Simulation summary

With DFT (r2SCAN), we obtain for Ni4ZrSi2 (space group P42/mnm) an interband ε2 (3 eV) of 10 and an interband ε2 (5 eV) of 9.3.
With DFT (r2SCAN), we obtain for Al2Ni3Fe3 (space group Pmmm) an interband ε2 (3 eV) of 12 and an interband ε2 (5 eV) of 7.0.
With DFT (r2SCAN), we obtain for AlZn2CuY4 (space group R-3m) an interband ε2 (0.5 eV) of 37, an interband ε2 (0.75 eV) of 15, an interband ε2 (1 eV) of 10, an interband ε2 (1.25 eV) of 14, an interband ε2 (1.5 eV) of 19 and an interband ε2 (2 eV) of 17.
Calculations on Co2BeGe (space group Fm-3m) with DFT (r2SCAN) yield an interband ε2 (0.5 eV) of 20, an interband ε2 (0.75 eV) of 23, an interband ε2 (1 eV) of 24, an interband ε2 (1.25 eV) of 22, an interband ε2 (1.5 eV) of 22 and an interband ε2 (2 eV) of 17.
With DFT (r2SCAN), we obtain for ZnPdY (space group P-62m) an interband ε2 (0.5 eV) of 115, an interband ε2 (0.75 eV) of 67, an interband ε2 (1 eV) of 30, an interband ε2 (1.25 eV) of 27, an interband ε2 (1.5 eV) of 16 and an interband ε2 (2 eV) of 11.
With DFT (r2SCAN), we obtain for SnAl4Ag15 (space group P4/mmm) an interband ε2 (3 eV) of 7.4 and an interband ε2 (5 eV) of 4.4.
Calculations on Au5Pd2Ca (space group Pbam) with DFT (r2SCAN) yield an interband ε2 (0.5 eV) of 74, an interband ε2 (0.75 eV) of 54, an interband ε2 (1 eV) of 34, an interband ε2 (1.25 eV) of 23, an interband ε2 (1.5 eV) of 20 and an interband ε2 (2 eV) of 15.
With DFT (r2SCAN), we obtain for IrY2Si2 (space group P4/mbm) an interband ε2 (3 eV) of 15 and an interband ε2 (5 eV) of 10.
With DFT (r2SCAN), we obtain for Pt3Cu2Ag (space group P-3m1) an interband ε2 (0.5 eV) of 51, an interband ε2 (0.75 eV) of 45, an interband ε2 (1 eV) of 37, an interband ε2 (1.25 eV) of 26, an interband ε2 (1.5 eV) of 20 and an interband ε2 (2 eV) of 16.
With DFT (r2SCAN), we obtain for CuRh2V (space group Fm-3m) an interband ε2 (3 eV) of 23 and an interband ε2 (5 eV) of 7.0.
With DFT (r2SCAN), we obtain for Nb4Rh (space group Fmmm) an interband ε2 (3 eV) of 19 and an interband ε2 (5 eV) of 15.
With DFT (r2SCAN), we obtain for Ga9Ru5La2 (space group I4/mmm) an interband ε2 (0.5 eV) of 12, an interband ε2 (0.75 eV) of 21, an interband ε2 (1 eV) of 22, an interband ε2 (1.25 eV) of 26, an interband ε2 (1.5 eV) of 24 and an interband ε2 (2 eV) of 19.
Calculations on Ga3RhSc2 (space group Fmmm) with DFT (r2SCAN) yield an interband ε2 (3 eV) of 15 and an interband ε2 (5 eV) of 11.
With DFT (r2SCAN), we obtain for SnGaRh4Sc2 (space group R-3m) an interband ε2 (3 eV) of 15 and an interband ε2 (5 eV) of 14.
Calculations on InRh3V2 (space group P4/mmm) with DFT (r2SCAN) yield an interband ε2 (0.5 eV) of 92, an interband ε2 (0.75 eV) of 63, an interband ε2 (1 eV) of 46, an interband ε2 (1.25 eV) of 40, an interband ε2 (1.5 eV) of 37 and an interband ε2 (2 eV) of 30.
With DFT (r2SCAN), we obtain for V4CN (space group P21/c) an interband ε2 (0.5 eV) of 39, an interband ε2 (0.75 eV) of 43, an interband ε2 (1 eV) of 42, an interband ε2 (1.25 eV) of 32, an interband ε2 (1.5 eV) of 27 and an interband ε2 (2 eV) of 26.